Computed values

ZnMgCd2S3Te (Pm) by DFT-r2SCAN => volume 25.5 Å³/atom
MoSn2 intermetallic (P6_222), (0001) slab, 9.9 Å thick by DFT-HSE06 => computed band gap 0.00 eV
tantalum(V) oxide (Ta2O5) (Cmmm), (010) slab, 13.0 Å thick by DFT-PBEsol => electron affinity 4.72 eV; vs experiment: Ta2O5 (phase not stated): electron affinity = 3.3 eV
Ti3Sn (Cmcm), (001) surface, 9.4 Å film by DFT-PBEsol => density of states within about 0.2 eV of the Fermi level 1.375 states/eV per atom
lutetium scandium titanium oxide LuScTi2O7 (C2), vanadium substitutional on titanium, 25% V substitution by LDA+U => net spin moment of the cell 1 μB, largest spin moment on one atom 0.942 μB
α-NaS (P-62m), (10-10) surface, 17.6 Å film by PBE0@PBE => ionization energy 4.75 eV
magnesium iron fluoride MgFeF4 (Cmmm) by DFT-PBEsol => energy of formation -2.65 eV/atom
strontium copper oxide SrCu2O3 (Pmmn), (100) slab, 6.0 Å thick by DFT-r2SCAN (remark: doubtful) => surface energy 1.03 J/m2
molybdenum arsenide Mo5As4 (I4/m), (110) slab, 20.3 Å thick by DFT-r2SCAN => density of states within about 0.2 eV of the Fermi level 0.466 states/eV per atom
columbite-type stannic oxide, (001) slab, 10.5 Å thick by PW91 => ionization energy 7.27 eV; vs experiment: SnO2 (P42/mnm): ionisation energy = 7.9 eV
Cd2SSe (P-4m2), point defect Mn_Cd, 6.25% Mn substitution by DFT-PBEsol => net spin moment of the cell 5 μB, largest spin moment on one atom 3.996 μB
ferrous sulfide (FeS) (P4/nmm), point defect Sb_S, 12.5% Sb substitution by rev-vdW-DF2 => lattice constant a 3.579 Å, lattice constant c 5.260 Å, mean distance from the doped site to its 4 nearest neighbours 2.515 Å, change in volume per atom 6.194 %
Au2Cu5 intermetallic (C2/m) by EAM (force field) (remark: doubtful: it relaxed to a cell whose proportions differ from the given one's by over 8%) => shear modulus (Hill average) 45.11 GPa, Young's modulus (Hill average) 125.7 GPa
Li2SiGeO5 (Cc) by LAK (remark: doubtful: it includes the strain energy of another functional's geometry) => energy of mixing from Li2Si2O5 and Li2Ge2O5 in the Ccc2 structure 5.814 meV/atom
A-type yttrium(III) oxide, (11-20) slab, 5.5 Å thick by DFT-PBEsol => ionization energy 3.85 eV
indium aluminum antimonide InAl4Sb5 (R3m), (11-20) slab, 4.5 Å thick by revPBE => computed band gap 1.48 eV
potassium zinc arsenide K4ZnAs2 (R-3m) by MACE-MPA-0 (machine-learned potential) => energy of formation -0.45 eV/atom
W3AlC2 (P63/mmc) by DFT (LDA) => lattice constant a 3.031 Å, lattice constant c 18.38 Å
NaP2BiSe6 (P2_1) by r²SCAN+rVV10 (remark: doubtful: it includes the strain energy of another functional's geometry) => energy of formation -0.43 eV/atom
GaAl (R-3m), (10-10) surface, 6.7 Å film by DFT-PBEsol => computed band gap 0.00 eV
ThPb (R-3m), (11-20) surface, 7.0 Å film by DFT-r2SCAN => work function 3.17 eV
hafnium zirconate (HfZrO4) (I4_1/a), neutral point defect V_O, 24-atom supercell, referenced to the pure elements by DFT-PBE => defect formation energy 5.95 eV
indium gallium aluminum phosphide InGa2Al3P6 (P31m) by PET-MAD-S 1.6 (machine-learned potential) => shear modulus (Hill average) 44.94 GPa, Young's modulus (Hill average) 113.1 GPa, highest zone-centre vibration of the computed cell 420.1 cm⁻¹, energy of mixing from InAlP2 and GaAlP2 in the P3m1 structure -5.363 meV/atom, Poisson's ratio (Hill average) 0.258, Vickers hardness (empirical estimate) 6.786 GPa
titanium tantalum silicide TiTaSi4 (P2_1/m), point defect Bi_Si (site 2 of 4), 12.5% Bi substitution by DFT-PBE => density of states within about 0.4 eV of the Fermi level 0.481 states/eV per atom
Sr2ZnN2 (I4/mmm), Bi substituting for Sr, 1 in 10 by DFT-PBE => net spin moment of the cell 0.997 μB, largest spin moment on one atom 0.166 μB
platinum zinc oxide PtZnO2 (P4/nmm), 2D form, 3-layer stack by HSE06@PBE => electron affinity 4.58 eV
NbMoC2 (P-3m1) by DFT-r2SCAN => lattice constant a 3.016 Å, lattice constant c 5.665 Å
Sb6S2Se3Te4 (P1), I substituting for Te (site 4 of 4), 1 in 8 by DFT (LDA) => computed gap between filled and empty levels 0.000 eV
δ-WN (P-6m2), (11-20) surface, 11.5 Å film by WC => work function 4.29 eV; vs experiment: WN (phase not stated): work function = 5 eV
RuRhAgAl (F-43m), Mn substituting for Ru, 1 in 8 by DFT-PBE => substitution energy -0.78 eV
In (I4/mmm) by DFT-PBE => density of states within about 0.2 eV of the Fermi level 0.464 states/eV per atom, mean Fermi velocity 14.35 10⁵ m/s
rock-salt indium(III) nitride, (110) slab, 6.6 Å thick by DFT (LDA) (remark: doubtful: it includes the strain energy of another functional's geometry) => surface energy 1.75 J/m2